With DFT (r2SCAN), we obtain for a neutral Zn_Ga center in hexagonal BaZnGa [P6₃/mmc, no. 194] (24-atom cell) an electronic DOS in a window of about ±0.4 eV centered on the Fermi energy of 0.770 states/eV per atom. With r²SCAN+SOC, we obtain for orthorhombic HfZr₂Ti₅N₄ [Pmm2, no. 25] an electronic DOS in a window of about ±0.4 eV centered on the Fermi energy of 0.484 states/eV per atom. Calculations on Cu substituting for Ru in RuRhNi2Al4 [P4/mmm] (1 in 4) with HISS yield an electronic DOS in a window of about ±0.4 eV centered on the Fermi energy of 0.292 states/eV per atom. Calculations on orthorhombic Hf₃Sc₃Rh₄In₆ [Amm2, no. 38] with OFR2 yield an electronic DOS in a window of about ±0.4 eV centered on the Fermi energy of 0.552 states/eV per atom. Calculations on a neutral V_Cu center (9-fold site) in tetragonal AgCu₂Al [P4mm, no. 99] (32-atom cell) with HISS yield an electronic DOS in a window of about ±0.4 eV centered on the Fermi energy of 0.211 states/eV per atom. With r²SCAN+D3(BJ)-ATM, we obtain for a neutral Hᵢ center in tetragonal BaZnIn₆ [P4/mmm, no. 123] (32-atom cell) an electronic DOS in a window of about ±0.4 eV centered on the Fermi energy of 0.268 states/eV per atom. With optPBE-vdW, we obtain for a neutral V_O center (site 1 of 2) in hexagonal BaMoO₃ [P6₃/mmc, no. 194] (40-atom cell) an electronic DOS in a window of about ±0.4 eV centered on the Fermi energy of 0.450 states/eV per atom. Calculations on hexagonal PdCu₃Ga₃ [P6₃/m, no. 176] with OFR2 yield an electronic DOS in a window of about ±0.4 eV centered on the Fermi energy of 0.277 states/eV per atom. Calculations on monoclinic In₅Sn₆ [C2/m, no. 12] with hybrid DFT (HSE06) yield an electronic DOS in a window of about ±0.4 eV centered on the Fermi energy of 0.425 states/eV per atom. Calculations on monoclinic Ba₃Pd₂Ag₇ [C2/m, no. 12] with DFT-LDA yield an electronic DOS in a window of about ±0.4 eV centered on the Fermi energy of 0.439 states/eV per atom. With optB88-vdW, we obtain for Sn4Si4C5Ge3 [P1] (remark: doubtful) an electronic DOS in a window of about ±0.4 eV centered on the Fermi energy of 0.097 states/eV per atom. Calculations on a neutral Cu-on-Al antisite in Heusler HfCu2Al [Fm-3m] (32-atom cell) with HSE12s yield an electronic DOS in a window of about ±0.4 eV centered on the Fermi energy of 0.216 states/eV per atom. With DFT-LDA, we obtain for cubic MgCu₄In [F-43m, no. 216] an electronic DOS in a window of about ±0.4 eV centered on the Fermi energy of 0.384 states/eV per atom. Calculations on a Pb_As center in monoclinic La₄BiAs₂ [P2₁/m, no. 11] (1 in 8) with DFT (r2SCAN) yield an electronic DOS in a window of about ±0.4 eV centered on the Fermi energy of 0.741 states/eV per atom. Calculations on orthorhombic Ta₃GaC [Cmcm, no. 63] with GAM yield an electronic DOS in a window of about ±0.4 eV centered on the Fermi energy of 0.375 states/eV per atom. With SCAN+rVV10, we obtain for a Ge_Si center in rhombohedral Mg₂Pd₃Si [R-3m, no. 166] (1 in 4) an electronic DOS in a window of about ±0.4 eV centered on the Fermi energy of 0.252 states/eV per atom.